Relaxed structures from a DFT study of a free-standing 0.44 nm diameter [111] nanowire of OsSi (Pm-3m); 6 atoms per repeat

They can include metastable forms, forms that only their symmetry keeps from distorting, and reference structures, such as a clean host or a free molecule. Many lattices were held, and may come from another functional.

A wire (3 Os and 3 Si atoms), relaxed in PBEsol:
6
Lattice="5.0916 0 0 0 13.8 0 0 -6.9 11.9512" pbc="T F F"
Si 2.546 3.45 4.633
Os 0 3.45 4.779
Si 4.243 2.287 6.647
Os 1.697 2.413 6.574
Os 3.394 4.487 6.574
Si 0.849 4.612 6.647

A wire (3 Os and 3 Si atoms), relaxed in r2SCAN:
6
Lattice="5.0916 0 0 0 13.8 0 0 -6.9 11.9512" pbc="T F F"
Si 2.546 3.45 4.65
Os 0 3.45 4.767
Si 4.243 2.302 6.638
Os 1.697 2.404 6.58
Os 3.395 4.497 6.58
Si 0.849 4.598 6.638

A wire (3 Os and 3 Si atoms, net moment 3.1 μB), relaxed in r2SCAN:
6
Lattice="5.0916 0 0 0 13.8 0 0 -6.9 11.9512" pbc="T F F"
Si 2.546 3.45 4.533
Os 0 3.45 4.83
Os 1.695 2.458 6.548
Os 3.396 4.442 6.548
Si 4.241 2.201 6.697
Si 0.851 4.699 6.697
